Calculated properties

cubic PtAl2 in Fm-3m, O at a vacancy trap on the Al sublattice, O next to 3 Al, one Pt atom moved from its own site to a site of Al
functional: r²SCAN
remark: not checked against measurements; a lower, broken-up form of the interstitial isn't counted
binding energy of interstitial O to the vacancy (positive if they attract, without zero-point energy): 0.92 eV
binding energy of interstitial O to the vacancy (positive if they attract, with zero-point energy): 0.92 eV

polar orthorhombic Hf0.5Zr0.5O2 with C substituting for 3.12% of the cations, stress-free, one quasi-random Zr16Hf15CO64 cell, single domain, axis 1 the long one and 3 along the polarization as counted from fluorite
functional: HSE
remark: not checked against measurements
piezoelectric constant d33: -0.9 pm/V
piezoelectric constant d31: -4.1 pm/V
piezoelectric constant d32: -2.0 pm/V
piezoelectric constant d15: -3.9 pm/V
piezoelectric constant d24: 5.4 pm/V
piezoelectric constant d33,f of a clamped film (along c): -2.62 pm/V

pair of neutral In and I atoms in vacuum, lowest electronic state found, relative to the separate atoms
functional: scalar-relativistic PBE0
remark: not checked against measurements
interaction energy (2.4 Å apart): -2.914 eV

SiCl3CH3 on Si-terminated RhSi(011) in the MnP structure, indexed with b < a < c
functional: optB88-vdW//rev-vdW-DF2
remark: the same calculation in rev-vdW-DF2 missed its lab check
adsorption energy (negative if bound): -0.59 eV
formation energy (against CH4(g), SiH4(g), HCl(g) and H2(g)): -3.05 eV

monoclinic HfO2 in P21/c, v_O-F_O associate, charge 0, spin 1/2, on the O site with 4 Hf at a mean 2.20 Å and the O site with 3 Hf at a mean 2.08 Å, about C1 symmetry, nucleus: Hf with 6 O at 2.04 to 2.25 Å, 3.29 Å from the atom with the most spin
functional: HSE
remark: hardly checked against measurements for such a metal; the orbital term is left out, and may be large; the isotropic part lacks core polarization
isotropic ¹⁷⁷Hf hyperfine coupling a: 44.3 MHz
axial ¹⁷⁷Hf hyperfine coupling b (A∥ = a + 2b): 4.81 MHz

monoclinic ZrO2, point defect C_i, charge +2
functional: r²SCAN
remark: such values missed their lab check, which had only other elements
initial-state Zr 3d binding-energy shift from the perfect crystal (one atom 2.4 Å from the defect's centre): 0.06 eV
initial-state Zr 3d binding-energy shift from the perfect crystal (one atom 2.6 Å from the defect's centre): 0.65 eV
initial-state Zr 3d binding-energy shift from the perfect crystal (one atom 2.9 Å from the defect's centre): 0.49 eV
initial-state Zr 3d binding-energy shift from the perfect crystal (one atom 3.0 Å from the defect's centre): 0.48 eV
initial-state Zr 3d binding-energy shift from the perfect crystal (mean over 2 atoms 3.3 Å from the defect's centre): 0.56 eV

aqueous-phase rupture of the Si–O linkage by H2O in hafnium silicate modeled as the cluster Si(OH)3-OHf(OH)3, 3 further explicit waters, in pure water, associative path
functional: r2SCAN-D4/SMD//B3LYP-D4
remark: this method missed its lab check; the change with temperature is unreliable; the metal has fewer neighbors than in many solids, so may react far more easily than its film; the metal may hold too few waters; forms with a further bridge, which can be much lower, were left out
log10 of the Eyring rate per bond in s⁻¹ (80 °C, in pure water): 2.2
log10 of the Eyring rate per bond in s⁻¹ (160 °C, in pure water): 4.0

hexagonal PbTaS2 in P63/mmc, r2SCAN structure
functional: HSE06 + Boltzmann transport with a constant mean free path
remark: not checked against measurements
transverse orbital magnetoresistance Δρ/ρ (averaged over three axes, with field times mean free path at 100 T nm): 1.0 %
transverse orbital magnetoresistance Δρ/ρ (averaged over three axes, with field times mean free path at 1000 T nm): 20 %
longitudinal orbital magnetoresistance Δρ/ρ (averaged over three axes, with field times mean free path at 100 T nm): 0.48 %
longitudinal orbital magnetoresistance Δρ/ρ (averaged over three axes, with field times mean free path at 1000 T nm): 5.8 %

amorphous SiO2 surface with OH at an areal density of 4.1 nm⁻², N atom (in C4H13N2Si; bonded to 2 C and Si) of the adsorbed product of the step O-H* + SiH(NMe2)3 → O-SiH(NMe2)2* + HNMe2, coverage 0.69 per nm²
functional: r2SCAN+rVV10
remark: one small patch, and a learned potential made the glass; the surface is metastable, as it has a lower form; the product may have lower forms
bond length N-C: 1.45 Å
bond length N-Si: 1.69 Å
height above the adsorbate-free surface's top heavy atom: 0.7 Å

reaction B2* → 2 B* on Si-terminated C54-TiSi2(111)
functional: harmonic transition-state theory on RPBE//rev-vdW-DF2
remark: the surface itself rearranges; the saddle has no imaginary mode on a rigid slab; the barrier may be too low, as DFT didn't follow the whole path
log10 of the backward rate constant in s⁻¹ (300 °C, per site at unit coverages): 1.4

hexagonal La2O3, v_O-v_O associate, charge -3, spin 3/2, on the O site with 4 La at a mean 2.39 Å and the O site with 4 La at a mean 2.39 Å, about C2h symmetry, nucleus: O with 4 La at 2.31 to 2.42 Å, 2.4 Å from the atom with the most spin, mean of 4 alike
functional: r2SCAN on HSE06 geometries
remark: the ground state is unsure
quadrupole coupling eQVzz/h of ¹⁷O: 1.09 MHz
net spin on the atom (in its Voronoi cell): 0.129 electrons

tetragonal (P42/nmc) HfO2 with La on 12.5% of the cation sites and compensating vacancies on 3.12% of the O sites, clamped to the polar phase's (111) plane at 0% biaxial strain, in its own lowest orientation, one quasi-random Hf28La4O62 cell
functional: r2SCAN+rVV10
remark: the tetragonal cell is distorted, and is tetragonal only on average; nearer to cubic than to tetragonal
mean Bader charge of La: 2.15 e
mean Bader charge of Hf: 2.73 e
mean Bader charge of O: -1.37 e

gas-phase dissociation InH2(NMe3) → InH(NMe3) + H
functional: ωB97M-V//ωB97X-D3(BJ)
remark: not checked against measurements
bond dissociation energy at 0 K: 1.70 eV

S in place of N at the 180° domain wall on (11-20) in wurtzite AlN, the armchair inversion boundary, charge +1, one defect per 107 Å² of wall
functional: LDA on r2SCAN+rVV10 geometries
remark: not checked against measurements; uncorrected for its images' field, which can attract the wall
binding energy to the wall (positive if they attract): 0.037 eV
size of its energy difference between the two domains: 0.000 eV

the gas-phase ion-pair formation e⁻ + Ir(CO)(NO) → Ir(CO)⁺ + NO⁻ + e⁻
functional: ωB97M-V//ωB97X-D3(BJ)
remark: not checked against measurements; unsure, as CCSD(T) disagrees
thermochemical threshold energy at 0 K: 10.34 eV

polar orthorhombic (Pca21) HfO2 with Sr on 3.12% of the cation sites and compensating vacancies on 1.56% of the O sites, (111) film at +2% biaxial strain, one quasi-random Hf31SrO63 cell, uniform polarization reversal with oxygen crossing the cation planes, through Pbcm
functional: r2SCAN+rVV10
remark: this method missed its lab check; real films switch at far lower fields
intrinsic coercive field from the path's steepest slope (forward): 19.7 MV/cm
intrinsic coercive field from the path's steepest slope (backward): 17.6 MV/cm

InAs (F-43m) with Sn on 3.12% of the In sites (5.6×10²⁰ cm⁻³), periodic array of neutral dopants, at the undoped r2SCAN+rVV10 lattice, no spin-orbit coupling
functional: LAK on r2SCAN geometries
remark: not checked against measurements
number of free electrons per dopant: 1

wet-chemical Ge-Si bond oxidation in SiGe (Ge(SiH3)(OH)2-SiH3 cluster) by aqueous H2O2 containing HF, 3 further explicit waters, etchant at 1 mol/L, its parts already together, multistep oxidation
functional: ωB97M-V/SMD//B3LYP-D4
remark: this method missed its lab check; no saddle was found, so a constrained structure stands in for it
Gibbs energy of the fourth transition state relative to the separated reactants (Si-O forms, 25 °C): 15.4 kJ/mol

wurtzite AlN in P63mc, C on N's site next to a vacancy of N, charge -1, spin 1/2, about Cs symmetry, nucleus: N with 4 Al at 1.87 to 1.89 Å, 4.49 Å from the atom with the most spin
functional: PBEsol on HSE06 geometries
isotropic ¹⁴N hyperfine coupling a: 24.1 MHz
axial ¹⁴N hyperfine coupling b (A∥ = a + 2b): 2.32 MHz
quadrupole coupling eQVzz/h of ¹⁴N: -0.07 MHz
net spin on the atom (in its Voronoi cell): 0.055 electrons

monoclinic InGaZnO4 in P2/m, point defect S_O, with its cations ordered, on the O site with 1 Ga + 3 In neighbours at a mean 2.15 Å, net spin 1 μB at charge +5 and 0 μB at charge +4, in a metastable form at charge +4
functional: r2SCAN + one-dimensional multiphonon theory with HSE06 coupling
remark: it has rearranged away from the named sites; one charge is never the lowest (negative U); an unsure charge correction; one charge would lose its carrier to a band; from an extrapolated curve; other routes probably dominate; such values missed their lab check badly, and real capture can be far faster
direct multiphonon capture cross-section at 300 K (electron capture at charge +5): 4.4e-16 cm²

pair of neutral Pt and Hg atoms in vacuum, lowest electronic state found, relative to the separate atoms
functional: scalar-relativistic ωB97M-V
remark: not checked against measurements
interaction energy (1 Å apart): 361.8 eV
interaction energy (1.1 Å apart): 232.3 eV

aqueous ligand substitution [TeOF4(OH)]⁻ + HF → [TeOF5]⁻ + H2O
functional: ωB97M-V/SMD//B3LYP-D4 with 12 explicit outer waters plus a DLPNO-CCSD(T) correction found without them
remark: not checked against measurements, and ωB97M-V/SMD's mean absolute error on binding constants is 1.8 log units
log10 of the equilibrium constant at 25 °C: -4.3

fragmentation of gaseous MoF5(OH) into MoF5 and OH⁻ upon electron capture
functional: r2SCAN-D4//ωB97X-D3(BJ)
remark: not checked against measurements
thermochemical threshold energy at 0 K: 1.55 eV

the aqueous conversion of [WO(OH)3(H2O)2] (distorted octahedral, doublet) to [WO(OH)3(H2O)] (trigonal bipyramidal, doublet), balanced by liquid water
functional: LC-ωPBE-D3(BJ)/SMD//B3LYP-D4 with no outer waters
remark: not checked against measurements
standard Gibbs energy change at 25 °C: -9.9 kJ/mol